Task: estimate the MACE-MPA-0 (machine-learned potential) result for YScAl4N6 [Pm] (+2.4% uniaxial strain along [001]).
Answer: average volume per atom 11 A^3/atom

Q: What does SevenNet-l3i5 (machine-learned potential) give for ZrRhGa [Pnma]?
A: The average volume per atom is 17 A^3/atom.

Task: estimate the r²SCAN result for Sn₈S₄SeTe₃ [#12] (uniaxial strain ∥ [001]: -1%).
Answer: average volume per atom 28 A^3/atom

Q: What does rev-vdW-DF2 give for TaTi₄S₆Se₄ [#156]?
A: The average volume per atom is 20 A^3/atom.

Q: What does r²SCAN give for InGaMgO₄ [#160] ((0001)-plane biaxial strain: +0.8%)?
A: The average volume per atom is 12 A^3/atom.

Q: What does rev-vdW-DF2 give for NbW₃Se₆Te₂ [#187] (uniaxial strain ∥ [11̄00]: +0.8%)?
A: The average volume per atom is 22 A^3/atom.

Task: estimate the HSE result for HgPd2Ag [Fm-3m].
Answer: average volume per atom 17 A^3/atom

Task: estimate the MACE-MPA-0 (machine-learned potential) result for MnAl₂HfO₆ [#146] (remark: not the ground state).
Answer: average volume per atom 10 A^3/atom